DFT results

clean Cu(111), surface Cu atom (bonded to 9 Cu, and to Al of the adsorbate; level with the adsorbate-free surface's top heavy atom; one of 3 alike) beside reacted Al2Cl6 (split into Al2Cl5 (on Cu) and Cl (on Cu)), surface coverage 1.14 nm⁻² / RPBE ΔSCF on r²SCAN+rVV10 geometries (remark: its lab check passed, but had no case like this; other products may be lower) / core-level Cu 2p3/2 binding energy (from the Fermi level, calibrated to one measured line) 932.82 eV / core-level Cu 2p3/2 binding-energy shift (relative to the substrate's own line) 0.01 eV